According to r2SCAN, B6 N1 P5 in Pmm2 has a direction-averaged hole mass m_h (harmonic mean) of 0.277 mₑ.
At the EV93 level, LiAlS2 in I-42d shows a direction-averaged hole mass m_h (harmonic mean) of 0.852 mₑ.
According to PBEsol+SOC, Mg1 S2 Sn1 in P3m1 has a direction-averaged hole mass m_h (harmonic mean) of 0.721 mₑ.
At the r2SCAN+rVV10 level, Ca1 O6 Ta2 in P4/mmm (remark: doubtful) shows a direction-averaged hole mass m_h (harmonic mean) of 1.480 mₑ.
At the optB88-vdW level, Br5 Ca1 Cl1 Li2 Mg1 in P1 shows a direction-averaged hole mass m_h (harmonic mean) of 1.200 mₑ.
According to PBEsol, CsLiSe in P4/nmm has a direction-averaged hole mass m_h (harmonic mean) of 0.918 mₑ, a polycrystalline shear modulus in the Voigt-Reuss-Hill approximation of 13.03 GPa, a VRH Young's modulus of 32.26 GPa, a C11 of 41.08 GPa and a C12 of 10.06 GPa.
According to r2SCAN+rVV10, MgZnCd2S2Se2 in Pm has a direction-averaged hole mass m_h (harmonic mean) of 0.391 mₑ and a ΔE_mix vs. Pm MgCd3S2Se2 and Pm MgZn3S2Se2 of 13.49 meV per atom.
At the r2SCAN level, Al2 N4 Sc1 Y1 in P2/m shows a direction-averaged hole mass m_h (harmonic mean) of 0.472 mₑ, a polycrystalline shear modulus in the Voigt-Reuss-Hill approximation of 130.3 GPa, a VRH Young's modulus of 326.0 GPa, a ν (Hill average) of 0.251 and a longitudinal acoustic velocity (polycrystalline average) of 9.080 km/s.